DFT results

HSE06 on r²SCAN geometries run on amorphous In-Ga-Zn oxide (In:Ga:Zn = 2:2:1), H atom (neighbours Zn at 1.76 Å (which has 5 O), In at 1.83 Å (5 O); nearest O at 2.23 and 2.40 Å) at interstitial H (charge -1; as H on metal; nearest metals Zn at 1.8 Å, In at 1.8 Å, Ga at 2.5 Å, Ga at 3.1 Å and In at 3.2 Å) (remark: such values missed their lab check, which had only other elements; a learned potential made the glass; usually not the lowest form at this charge) finished: ²H quadrupole coupling constant C_Q = 0.053 MHz, EFG asymmetry parameter η = 0.61
LAK on r²SCAN geometries run on amorphous InGaZnO4 with a low mass density of 5.53 g cm⁻³, H atom (neighbours Ga at 1.59 Å (which has 3 O), Zn at 1.93 Å (2 O); nearest O at 2.77 and 2.80 Å) at an O vacancy holding one H (charge -1; as H on metal; the missing O was bonded to 1 Ga and 2 Zn; nearest metals Ga at 1.8 Å, Zn at 2.1 Å, Zn at 2.6 Å, In at 2.9 Å and Ga at 3.1 Å) (remark: such values missed their lab check, which had only other elements; a learned potential made the glass; the structure isn't a minimum in HSE06; it may ionize in a larger cell; metals trap two of the electrons, and in HSE06 such forms are almost never as stable as charge +1; includes a lasting rearrangement of the glass) finished: ²H quadrupole coupling constant C_Q = 0.070 MHz, EFG asymmetry parameter η = 0.27
HSE06 on r²SCAN geometries run on indium gallium oxide (amorphous, 1 In per 1 Ga), H atom (of a hydroxyl; nearest O at 0.976 and 2.07 Å; its O has In at 2.24 Å (which has 6 O), In at 2.28 Å (5 O), In at 2.29 Å (6 O)) at interstitial H (charge -1; as a hydroxyl; nearest metals In at 2.6 Å, In at 2.7 Å, Ga at 2.8 Å, In at 2.8 Å and In at 3.0 Å) (remark: such values missed their lab check, which had only other elements; a learned potential made the glass; the structure isn't a minimum in HSE06; metals trap two of the electrons, and in HSE06 such forms are almost never as stable as charge +1; includes a lasting rearrangement of the glass) finished: ²H quadrupole coupling constant C_Q = 0.267 MHz, EFG asymmetry parameter η = 0.02
LAK on r²SCAN geometries run on amorphous phase of In-Ga-Zn-O with 4:1:1 cation stoichiometry, H atom (of a hydroxyl; nearest O at 0.984 and 1.81 Å; its O has In at 2.12 Å (which has 5 O), In at 2.21 Å (6 O), Zn at 2.36 Å (5 O)) at interstitial H (charge +1; as a hydroxyl; nearest metals Ga at 2.5 Å, In at 2.5 Å, In at 2.5 Å, Zn at 2.7 Å and In at 3.3 Å) (remark: such values missed their lab check, which had only other elements; a learned potential made the glass) finished: ²H quadrupole coupling constant C_Q = 0.237 MHz, EFG asymmetry parameter η = 0.07
LAK on r²SCAN geometries run on amorphous In-Ga-Zn oxide (In:Ga:Zn = 1:3:2), H atom (neighbours Zn at 1.57 Å (which has 3 O); nearest O at 2.73 and 2.95 Å) at an O vacancy holding one H (charge -1; as H on metal; the missing O was bonded to 1 In, 1 Ga and 1 Zn; nearest metals Zn at 1.8 Å, In at 2.3 Å, Ga at 2.8 Å, Zn at 3.2 Å and Ga at 3.5 Å) (remark: such values missed their lab check, which had only other elements; a learned potential made the glass; metals trap two of the electrons, and in HSE06 such forms are almost never as stable as charge +1; includes a lasting rearrangement of the glass) finished: ²H quadrupole coupling constant C_Q = 0.067 MHz, EFG asymmetry parameter η = 0.11
HSE06 on r²SCAN geometries run on amorphous phase of In-Ga-Zn-O with 10:1:1 cation stoichiometry, H atom (of a hydroxyl; nearest O at 0.969 and 2.30 Å; its O has In at 2.15 Å (which has 6 O), In at 2.27 Å (5 O), In at 2.48 Å (6 O)) at interstitial H (charge -1; as a hydroxyl; nearest metals In at 2.6 Å, Ga at 2.7 Å, In at 2.7 Å, In at 2.7 Å and In at 2.8 Å) (remark: such values missed their lab check, which had only other elements; a learned potential made the glass; it may ionize in a larger cell; metals trap two of the electrons, and in HSE06 such forms are almost never as stable as charge +1) finished: ²H quadrupole coupling constant C_Q = 0.292 MHz, EFG asymmetry parameter η = 0.06
LAK on r²SCAN geometries run on amorphous phase of In-Ga-Zn-O with 1:1:2 cation stoichiometry, H atom (of a hydroxyl; nearest O at 0.988 and 1.95 Å; its O has Zn at 2.03 Å (which has 4 O), Zn at 2.07 Å (4 O), In at 2.27 Å (6 O)) at interstitial H (charge +1; as a hydroxyl; nearest metals Zn at 2.2 Å, Zn at 2.5 Å, Zn at 2.5 Å, In at 2.7 Å and Zn at 3.1 Å) (remark: such values missed their lab check, which had only other elements; a learned potential made the glass) finished: ²H quadrupole coupling constant C_Q = 0.230 MHz, EFG asymmetry parameter η = 0.03
r²SCAN run on amorphous phase of In-Ga-Zn-O with 3:1:2 cation stoichiometry, H atom (neighbours Zn at 1.70 Å (which has 3 O), Zn at 1.92 Å (3 O), Ga at 2.00 Å (4 O); nearest O at 2.57 and 2.68 Å) at an O vacancy holding two H (charge +2; as one H on metal and a hydroxyl; the missing O was bonded to 1 In, 1 Ga and 2 Zn; nearest metals Zn at 1.7 Å, Ga at 2.0 Å, Zn at 2.1 Å, In at 3.0 Å and Ga at 3.4 Å) (remark: such values missed their lab check, which had only other elements; a learned potential made the glass; includes a lasting rearrangement of the glass) finished: ²H quadrupole coupling constant C_Q = 0.043 MHz, EFG asymmetry parameter η = 0.87
r²SCAN run on amorphous phase of In-Ga-Zn-O with 5:1:6 cation stoichiometry, H atom (neighbours In at 2.01 Å (which has 5 O), In at 2.02 Å (5 O); nearest O at 2.58 and 2.76 Å) at an O vacancy holding two H (charge 0; as two H on metals; the missing O was bonded to 3 In; nearest metals In at 2.0 Å, In at 2.4 Å, In at 2.5 Å, In at 2.6 Å and In at 3.1 Å) (remark: such values missed their lab check, which had only other elements; a learned potential made the glass; includes a lasting rearrangement of the glass) finished: ²H quadrupole coupling constant C_Q = 0.040 MHz, EFG asymmetry parameter η = 0.20
r²SCAN run on amorphous phase of In-Ga-Zn-O with 2:1:3 cation stoichiometry, H atom (neighbours Zn at 1.76 Å (which has 3 O), In at 1.79 Å (4 O); nearest O at 2.65 and 2.90 Å) at an O vacancy holding one H (charge -1; as H on metal; the missing O was bonded to 2 In and 2 Zn; nearest metals Zn at 1.9 Å, In at 1.9 Å, Zn at 2.3 Å, In at 2.6 Å and Zn at 3.7 Å) (remark: such values missed their lab check, which had only other elements; a learned potential made the glass; it may ionize in a larger cell; metals trap two of the electrons, and in HSE06 such forms are almost never as stable as charge +1) finished: ²H quadrupole coupling constant C_Q = 0.064 MHz, EFG asymmetry parameter η = 0.27
LAK on r²SCAN geometries run on amorphous phase of In-Ga-Zn-O with 2:1:1 cation stoichiometry, H atom (neighbours Ga at 1.67 Å (which has 4 O), Zn at 1.78 Å (3 O); nearest O at 2.58 and 2.62 Å) at an O vacancy holding one H (charge +1; as H on metal; the missing O was bonded to 2 Ga and 1 Zn; nearest metals Ga at 1.9 Å, Zn at 1.9 Å, Ga at 2.4 Å, Ga at 2.4 Å and Ga at 3.4 Å) (remark: such values missed their lab check, which had only other elements; a learned potential made the glass) finished: ²H quadrupole coupling constant C_Q = 0.072 MHz, EFG asymmetry parameter η = 0.16
r²SCAN run on amorphous phase of In-Ga-Zn-O with 1:1:4 cation stoichiometry, H atom (neighbours Zn at 1.67 Å (which has 3 O), Zn at 1.69 Å (3 O); nearest O at 2.77 and 2.90 Å) at an O vacancy holding two H (charge +2; as one H on metal and a hydroxyl; the missing O was bonded to 1 In and 3 Zn; nearest metals Zn at 1.9 Å, Zn at 2.0 Å, Zn at 2.4 Å, In at 2.6 Å and Ga at 3.1 Å) (remark: such values missed their lab check, which had only other elements; a learned potential made the glass) finished: ²H quadrupole coupling constant C_Q = 0.051 MHz, EFG asymmetry parameter η = 0.72
r²SCAN run on amorphous In-Zn oxide (In:Zn = 1:3), H atom (neighbours Zn at 1.71 Å (which has 4 O), Zn at 1.76 Å (3 O); nearest O at 2.65 and 2.70 Å) at interstitial H (charge -1; as H on metal; nearest metals Zn at 1.7 Å, Zn at 1.8 Å, In at 2.7 Å, Zn at 2.7 Å and Zn at 2.9 Å) (remark: such values missed their lab check, which had only other elements; a learned potential made the glass; usually not the lowest form at this charge) finished: ²H quadrupole coupling constant C_Q = 0.040 MHz, EFG asymmetry parameter η = 0.68
LAK on r²SCAN geometries run on amorphous phase of In-Ga-Zn-O with 3:1:1 cation stoichiometry, H atom (neighbours In at 1.91 Å (which has 5 O), In at 1.98 Å (5 O), In at 2.38 Å (5 O); nearest O at 2.73 and 2.79 Å) at an O vacancy holding one H (charge +1; as H on metal; the missing O was bonded to 3 In; nearest metals In at 2.0 Å, In at 2.1 Å, In at 2.2 Å, In at 3.2 Å and Ga at 3.6 Å) (remark: such values missed their lab check, which had only other elements; a learned potential made the glass) finished: ²H quadrupole coupling constant C_Q = 0.047 MHz, EFG asymmetry parameter η = 0.68
LAK on r²SCAN geometries run on amorphous phase of In-Ga-Zn-O with 4:2:3 cation stoichiometry, H atom (of a hydroxyl; nearest O at 1.003 and 1.64 Å; its O has In at 2.11 Å (which has 6 O), Zn at 2.17 Å (5 O), In at 2.27 Å (6 O)) at interstitial H (charge -1; as a hydroxyl; nearest metals In at 2.6 Å, In at 2.8 Å, Zn at 2.8 Å, In at 2.9 Å and Zn at 3.0 Å) (remark: such values missed their lab check, which had only other elements; a learned potential made the glass; it may ionize in a larger cell; metals trap two of the electrons, and in HSE06 such forms are almost never as stable as charge +1) finished: ²H quadrupole coupling constant C_Q = 0.187 MHz, EFG asymmetry parameter η = 0.04
HSE06 on r²SCAN geometries run on amorphous phase of In-Ga-Zn-O with 5:1:3 cation stoichiometry, H atom (neighbours In at 1.82 Å (which has 5 O), Zn at 1.99 Å (4 O); nearest O at 2.64 and 2.67 Å) at an O vacancy holding two H (charge 0; as two H on metals; the missing O was bonded to 2 In and 1 Zn; nearest metals In at 2.1 Å, In at 2.1 Å, Zn at 2.2 Å, In at 3.2 Å and Zn at 3.2 Å) (remark: such values missed their lab check, which had only other elements; a learned potential made the glass) finished: ²H quadrupole coupling constant C_Q = 0.053 MHz, EFG asymmetry parameter η = 0.20
HSE06 on r²SCAN geometries run on amorphous Ga-Zn oxide (Ga:Zn = 5:1), H atom (of a hydroxyl; nearest O at 0.975 and 2.02 Å; its O has Ga at 1.88 Å (which has 4 O), Ga at 2.00 Å (5 O)) at interstitial H (charge -1; as a hydroxyl; nearest metals Ga at 2.4 Å, Ga at 2.6 Å, Ga at 2.6 Å, Ga at 2.8 Å and Zn at 2.8 Å) (remark: such values missed their lab check, which had only other elements; a learned potential made the glass; it may ionize in a larger cell; metals trap two of the electrons, and in HSE06 such forms are almost never as stable as charge +1; includes a lasting rearrangement of the glass) finished: ²H quadrupole coupling constant C_Q = 0.263 MHz, EFG asymmetry parameter η = 0.08
r²SCAN run on amorphous phase of In-Ga-Zn-O with 2:1:2 cation stoichiometry, H atom (neighbours Ga at 1.57 Å (which has 3 O); nearest O at 2.52 and 2.76 Å) at an O vacancy holding one H (charge +1; as H on metal; the missing O was bonded to 3 In and 1 Ga; nearest metals Ga at 1.8 Å, In at 2.4 Å, In at 2.5 Å, In at 2.5 Å and Ga at 3.6 Å) (remark: such values missed their lab check, which had only other elements; a learned potential made the glass) finished: ²H quadrupole coupling constant C_Q = 0.073 MHz, EFG asymmetry parameter η = 0.00
LAK on r²SCAN geometries run on amorphous phase of In-Ga-Zn-O with 3:2:1 cation stoichiometry, H atom (of a hydroxyl; nearest O at 0.975 and 1.85 Å; its O has Zn at 2.10 Å (which has 5 O), In at 2.30 Å (5 O), In at 2.47 Å (6 O), In at 2.58 Å (6 O)) at interstitial H (charge -1; as a hydroxyl; nearest metals Zn at 2.3 Å, Ga at 2.5 Å, In at 2.7 Å, In at 2.7 Å and In at 2.7 Å) (remark: such values missed their lab check, which had only other elements; a learned potential made the glass; it may ionize in a larger cell; metals trap two of the electrons, and in HSE06 such forms are almost never as stable as charge +1; includes a lasting rearrangement of the glass) finished: ²H quadrupole coupling constant C_Q = 0.257 MHz, EFG asymmetry parameter η = 0.05
LAK on r²SCAN geometries run on amorphous Ga-Zn oxide (Ga:Zn = 1:1), H atom (neighbours Ga at 1.63 Å (which has 3 O), Zn at 1.83 Å (3 O); nearest O at 2.60 and 2.64 Å) at an O vacancy holding one H (charge +1; as H on metal; the missing O was bonded to 2 Ga and 2 Zn; nearest metals Ga at 1.8 Å, Zn at 2.0 Å, Ga at 2.5 Å, Zn at 2.7 Å and Zn at 2.9 Å) (remark: such values missed their lab check, which had only other elements; a learned potential made the glass) finished: ²H quadrupole coupling constant C_Q = 0.065 MHz, EFG asymmetry parameter η = 0.32
HSE06 on r²SCAN geometries run on amorphous phase of In-Ga-Zn-O with 1:4:1 cation stoichiometry, H atom (of a hydroxyl; nearest O at 0.994 and 1.58 Å; its O has Ga at 1.86 Å (which has 4 O), Zn at 1.93 Å (4 O)) at interstitial H (charge -1; as a hydroxyl; nearest metals Ga at 2.4 Å, Zn at 2.6 Å, In at 2.8 Å, In at 2.9 Å and Ga at 3.2 Å) (remark: such values missed their lab check, which had only other elements; a learned potential made the glass; metals trap two of the electrons, and in HSE06 such forms are almost never as stable as charge +1) finished: ²H quadrupole coupling constant C_Q = 0.200 MHz, EFG asymmetry parameter η = 0.10
LAK on r²SCAN geometries run on amorphous Ga2O3, H atom (of a hydroxyl; nearest O at 0.981 and 1.54 Å; its O has Ga at 1.93 Å (which has 5 O), Ga at 1.96 Å (5 O)) at interstitial H (charge -1; as a hydroxyl; nearest metals Ga at 2.4 Å, Ga at 2.5 Å, Ga at 2.5 Å, Ga at 2.6 Å and Ga at 2.7 Å) (remark: such values missed their lab check, which had only other elements; a learned potential made the glass; metals trap two of the electrons, and in HSE06 such forms are almost never as stable as charge +1; includes a lasting rearrangement of the glass) finished: ²H quadrupole coupling constant C_Q = 0.221 MHz, EFG asymmetry parameter η = 0.04
HSE06 on r²SCAN geometries run on amorphous phase of In-Ga-Zn-O with 1:3:6 cation stoichiometry, H atom (neighbours Ga at 1.60 Å (which has 3 O), Zn at 1.96 Å (4 O), Zn at 2.06 Å (4 O); nearest O at 2.53 and 2.63 Å) at interstitial H (charge -1; as H on metal; nearest metals Ga at 1.6 Å, Zn at 2.0 Å, Zn at 2.1 Å, Zn at 3.2 Å and Zn at 3.3 Å) (remark: such values missed their lab check, which had only other elements; a learned potential made the glass; usually not the lowest form at this charge) finished: ²H quadrupole coupling constant C_Q = 0.075 MHz, EFG asymmetry parameter η = 0.33
r²SCAN run on amorphous Ga-Zn oxide (Ga:Zn = 2:1), H atom (neighbours Ga at 1.74 Å (which has 4 O), Ga at 1.78 Å (4 O); nearest O at 2.50 and 2.57 Å) at an O vacancy holding two H (charge +2; as one H on metal and a hydroxyl; the missing O was bonded to 3 Ga; nearest metals Ga at 1.6 Å, Ga at 2.0 Å, Ga at 2.7 Å, Ga at 3.4 Å and Ga at 3.4 Å) (remark: such values missed their lab check, which had only other elements; a learned potential made the glass; includes a lasting rearrangement of the glass) finished: ²H quadrupole coupling constant C_Q = 0.063 MHz, EFG asymmetry parameter η = 0.21